{"formula": "Zn2SnO4 (P4122) doped with 1.5×10^21 cm^-3 W on Zn sites (6.25% substitution)", "case": "periodic neutral impurity centers of point group 2, first coordination shell of 6 O, pristine r2SCAN lattice vectors, non-SOC calculation", "xc": "HSE06 on r2SCAN geometries", "remark": "not checked against measurements", "calculated mean energy of the majority-spin W d level in the gap above the valence band edge [eV]": 2.95, "calculated bottom of the majority-spin W d level in the gap, above the valence band edge [eV]": 2.75, "calculated top of the majority-spin-channel W d defect band in the gap, referenced to the VBM [eV]": 3.09, "electron filling of the spin-majority W d-derived gap level [%]": 100, "PDOS weight on W of the majority-spin W-d in-gap state [%]": 78}